Simulation summary

r2SCAN+rVV10 run on Rb2TeSe2 (Cmc2_1, #36) finished: hull distance = 0.0 meV atom⁻¹, cohesive energy E_c = 2.91 eV per atom, mass density = 4.40 g cm⁻³, formation enthalpy with spin-orbit coupling = -0.990 eV per atom
r²SCAN run on Rh12LaB6 (R-3m, #166) finished: maximum ρλ over the transport axes = 14.1 ×10⁻¹⁶ Ω m²
r²SCAN run on PdCa3Si3 (Cmcm, #63) finished: ⟨V_Bader⟩(Ca) = 14.4 Å3, ⟨V_Bader⟩(Pd) = 26.0 Å3, ⟨V_Bader⟩(Si) = 26.9 Å3
r²SCAN run on Ga9Zn2Ba3 (Immm, #71) finished: ⟨V_Bader⟩(Ba) = 25.4 Å3, ⟨V_Bader⟩(Zn) = 20.2 Å3, ⟨V_Bader⟩(Ga) = 22.4 Å3
r²SCAN run on CoFr3H6 (Fm-3m, #225) finished: shortest Co–H bond length = 1.57 angstrom, shortest Fr–H bond length = 2.99 angstrom
r2SCAN+U run on V2OF5 (P1, #1) finished: formation energy from the elements = -3.03 eV per atom
r²SCAN run on Cd2CuCs3F9 (C2/m, #12) finished: electron m* (∥ b) = 4.2 mₑ, m_e* (18° from [101]) = 11 mₑ
r2SCAN + spin-orbit coupling run on B2 iron rhodium (Pm-3m, #221) finished: spin magnetization μ₀M = 1.95 T; vs experiment: saturation moment per atom = 1.85 μB (CsCl-type, polycrystal, 52.0 at.% Rh; high-temperature ferromagnetic phase, extrapolated to 0 K, magnetization)
r2SCAN+rVV10 run on Ba4SbTe2 (I4_1/amd, #141) finished: saturation magnetization = 0.035 T, P(E_F) = 45 %
r²SCAN run on Rh3Dy2Si5 (C2/c, #15) finished: real dielectric function ε_1(633 nm) = 4.4, imaginary relative permittivity (2nk) at 633 nm = 16
r²SCAN run on spinel zinc aluminum selenide finished: average QTAIM charge of Zn = 0.85 e, average QTAIM charge of Al = 2.25 e, average QTAIM charge of Se = -1.34 e
r²SCAN run on Zn8RuSc3 (P3m1, #156) finished: colour parameter L* = 77, a* = 2, yellowness (b*) = 1, C* (CIELAB color) = 2
r²SCAN run on Al9Pt2La (I4_1/amd, #141) finished: single-crystal elastic constant C11 = 188 GPa, single-crystal elastic constant C12 = 94.7 GPa, single-crystal elastic constant C13 = 76.9 GPa, single-crystal elastic constant C33 = 148 GPa, single-crystal elastic constant C44 = 55.8 GPa, single-crystal elastic constant C66 = 84.0 GPa
r²SCAN run on Au3Zn4 (R-3m) finished: Au-5d N(E_F) per eV per Au atom = 0.062, Zn-3d N(E_F) per eV per Zn atom = 0.005
r²SCAN run on Zn3Ag2Mg (Fmmm, #69) finished: V/N = 16.0 Å³ per atom
r²SCAN run on Sr3In2Ge2 (Immm) finished: real dielectric function ε_1(633 nm) = 9.7, imaginary relative permittivity (2nk) at 633 nm = 14